Computed values

Formula, Case, Theory, Remark, d_min(Sn_ads-Cu_surf) [angstrom], d_min(N_ads-Cu_surf) [angstrom], "Largest Sn-N bond length change, adsorbed minus free molecule [angstrom]", "Largest Sn-C bond length change, adsorbed minus free molecule [angstrom]", "Largest C-N bond length change, adsorbed minus free molecule [angstrom]"
Sn(tBu)(NMe2)3 adsorbed on bare Cu(111), "coverage 0.67 per nm², intact", r²SCAN+rVV10, "partly dissociated, with a bond stretched by over 18%; at best metastable, as a reacted form is lower in r2SCAN+rVV10", 2.56, 2.06, 0.377, 0.107, 0.019